Simulation summary

formula & symmetry & case & theory & remark & result & expt. \\
\hline
ordered LiTa0.5Nb0.5O3 & #146 & - & DFT-LDA & doubtful: it includes the strain energy of another functional's geometry & energy relative to the composition-weighted average of LiTaO3 and LiNbO3 in their R3c forms 1.108 meV atom⁻¹ & - \\
(110)-oriented MgAg2Al surface & #225 & d_slab = 9.2 Å & DFT (PBE) & - & N(E) within ~0.2 eV of E_F 0.350 states/eV per atom & - \\
Bi2Te3 & R-3m & sheet, 1 layer & PBE+D3 & - & EA 4.31 eV & Bi2Te3 (R-3m): electron affinity = 5.2 eV \\
(010)-oriented BaGa2As2 surface & #14 & d_slab = 14.8 Å & BLYP+D3 & doubtful: it includes the strain energy of another functional's geometry & specific surface energy 1.02 J/m2 & - \\
Na2BiNbO6 & #146 & neutral oxygen monovacancy (site 1 of 2), 30-atom supercell, elemental reference states & DFT (PBE) & doubtful: it includes the strain energy of another functional's geometry & ΔE_f 0.27 eV & - \\
HfS3 & #11 & - & PBE+D3(BJ) & - & volume 19.9 Å3/atom & - \\
(010)-oriented ordered Sc0.8Al0.2N surface & #71 & d_slab = 6.6 Å & DFT (PBEsol) & - & specific surface energy 1.27 J/m2 & - \\
RuCoSi2 & - & (001) film, approx. thickness 9 Å, Pt instead of the outermost Ru & DFT (PBE) & - & work function Φ 4.76 eV & - \\
(001)-oriented Ta3Ge4Si2 surface & #21 & d_slab = 20.0 Å & DFT (PBE) & - & work function Φ 4.52 eV & - \\
(11-20)-oriented ordered GaP0.5As0.25Sb0.25 surface & #160 & d_slab = 10.2 Å & DFT (PBE) & - & EA 4.14 eV & - \\
TaSnSe4 & P-3m1 & In substituting for Ta, 1 in 4 & PET-OMat-S (machine-learned potential) & doubtful: it includes the strain energy of another functional's geometry & energy of substitution 0.78 eV & - \\
CdInGaSe4 & #82 & tin on the gallium site, substitution level 1/5 & DFT (PBE) & - & lattice constant a 5.899 Å; length of lattice vector c 11.68 Å; average distance from the impurity site to the 4 nearest atoms 2.716 Å; change in average atomic volume 2.331 % & - \\